Calculated properties

C5FeTe5 (#15) / r2SCAN+rVV10 / hole effective mass mh* harmonically averaged over directions: 0.600 m_e
ZrPt2Se5Te (#8) / r2SCAN+rVV10 / hole effective mass mh* harmonically averaged over directions: 0.755 m_e
CH6F6N3As (#166) / r2SCAN+D4 (remark: doubtful) / hole effective mass mh* harmonically averaged over directions: 6.381 m_e
YCuS2 (C2/m), on the lattice of YCuSe2 / SCAN (remark: doubtful) / hole effective mass mh* harmonically averaged over directions: 0.878 m_e
Ge2SnS2Te (#164) / TASK (remark: doubtful) / hole effective mass mh* harmonically averaged over directions: 0.038 m_e
MgCdS2 (#156), on the lattice of MgZnS2 / GGA-PBEsol / hole effective mass mh* harmonically averaged over directions: 0.524 m_e
LuScCu2O2Se2 (#99) / r2SCAN meta-GGA (remark: doubtful) / hole effective mass mh* harmonically averaged over directions: 0.603 m_e
SrPbCl6 (#166), on the lattice of SrPtCl6 / DFT-LDA (remark: doubtful) / hole effective mass mh* harmonically averaged over directions: 0.583 m_e